Computed values

[optB88-vdW//rev-vdW-DF2] atomic N adsorbed on Ir(111) precovered with 1.9 (MeCp) per nm², cell cross-section 1.61 nm^2 (remark: the same calculation in rev-vdW-DF2 missed its lab check on clean surfaces): formation energy (against NH3(g) and H2(g)) = 0.58 eV
[DFT-r2SCAN] Cl impurity at the hcp Ru (11-24)[1-100] symmetric tilt GB, boundary loaded with 1.55 solute atoms per nm² (remark: this method missed its lab check): segregation energy from its most stable site in bulk Ru (negative if bound) (most stable site) = -1.89 eV
[PBEsol on r²SCAN+rVV10 geometries] vacuum-separated ZrO₂ (111) slab containing 6 cation layers and constructed from the monoclinic structure (space group P21/c), bare, 1 Si replacing Zr per 49 Å² cell, dopants in the middle layers of the film (remark: not checked against measurements): solution energy (taking up α-cristobalite and giving off monoclinic ZrO2) = 2.014 eV per Si, magnitude of the change on doping in the vacuum-level step = 0.37 eV
[DFT-HSE06] HZO (HfZrO₄) (#7), Mg substitutional on Hf complexed with a C substitutional on O (Mg_Hf–C_O), polar orthorhombic phase, Hf and Zr in alternate (001) planes, charge +1, spin 1/2, on the O site with 2 Hf and 1 Zr at a mean 2.11 Å, about C1 symmetry, nucleus: O with 1 Mg at 2.03 Å, 2 Zr at 2.15 to 2.17 Å and 1 Hf at 2.22 Å, 3.22 Å from the atom with the most spin (remark: this charge is never the stable one): principal ¹⁷O hyperfine value (smallest in size) = -6.23 MHz, principal ¹⁷O hyperfine value (middle in size) = -6.25 MHz, principal ¹⁷O hyperfine value (largest in size) = -12.5 MHz, core-polarization part of the isotropic ¹⁷O hyperfine coupling = 1.44 MHz
[PBEsol on HSE06 geometries] bixbyite In2O3 (Ia-3), Ag on In's site, charge -1, spin 1/2, on the In site with 6 O at a mean 2.19 Å, about C2 symmetry, nucleus: In with 6 O at 2.09 to 2.22 Å, 3.43 Å from the atom with the most spin, mean of 2 alike: quadrupole coupling eQVzz/h of ¹¹⁵In = 145 MHz, net spin on the atom (in its Voronoi cell) = 0.000 electrons
[DFT-r2SCAN] A-type lanthana, Y substitutional on La complexed with a Sr substitutional on La (Y_La–Sr_La), charge state -1 (remark: such values missed their lab check, which had only other elements): initial-state La 3d binding-energy shift from the perfect crystal (one atom 3.2 Å from the defect's centre) = -0.13 eV, initial-state La 3d binding-energy shift from the perfect crystal (one atom 4.2 Å from the defect's centre) = -0.24 eV, initial-state La 3d binding-energy shift from the perfect crystal (one atom 4.3 Å from the defect's centre) = -0.20 eV
[r²SCAN+rVV10] barium-doped Hf₀.₅Zr₀.₅O₂ in the polar Pca2_1 phase, Ba on 6.25% of cation sites with compensating V_O on 3.12% of O sites, film orientation (001), -2% biaxial strain, single quasi-random Hf₁₅Zr₁₅Ba₂O₆₂ supercell, lowest unconstrained path located for switching 32 formula units (remark: not checked against measurements; the path passes a structure below both polar states): switching barrier = 10.8 meV per formula unit
[HSE06 on r²SCAN+rVV10 geometries] wurtzite GaN with Mg on 16.7% of the cation sites and Si on 16.7% of the cation sites, (0001) film at +2% biaxial strain, one quasi-random Ga32Mg8Si8N48 cell, lowest unconstrained path found for polarization reversal in 48 formula units (remark: not checked against measurements): switching barrier = 88.8 meV per formula unit